compound, space group, case, theory, remark, result
In3AlP3Sb, Cm, "neutral interstitial hydrogen atom, 32-atom host supercell, chemical potentials taken from the elemental phases", AM05, doubtful: it includes the strain energy of another functional's geometry, ΔE_f 1.15 eV
RbKMg2Bi2, P4mm, "neutral Rb vacancy, 24-atom cell, from the pure elements", PBEsol, -, ΔE_f 1.72 eV
intermetallic PtNi4Cu4 (100), I4/mmm, thickness t = 11.4 Å, MACE-MPA-0 (machine-learned potential), -, surface energy per unit area 1.98 J/m²
CoPd3Se6 (cobalt palladium selenide), R-3, "tin dopant on a palladium site (8-fold site), substitution level 1/12", r2SCAN, -, lattice parameter a 6.366 angstrom; c-axis length 17.60 angstrom; average distance from the dopant site to its 8 nearest neighbors 2.887 angstrom; change in average atomic volume 4.418 %
Pd3Ni5Ge4, Pm, "Zn substituting for Pd (site 1 of 3), 1 in 6", r²SCAN+SOC, doubtful: it includes the strain energy of another functional's geometry, substitutional energy 0.67 eV
intermetallic TaPd3 (100), Pmmn, thickness t = 6.8 Å, HISS, -, calculated bandgap 0.00 eV
InAl3N4 (indium aluminum nitride), R3m, "(11-20) face, thickness t = 6.4 Å", LDA, doubtful: it includes the strain energy of another functional's geometry, surface energy per unit area 2.00 J/m²
Pd8InAl2, P-1, "neutral Al vacancy, 33-atom cell, from the pure elements", HSE06, doubtful: it includes the strain energy of another functional's geometry, ΔE_f 3.55 eV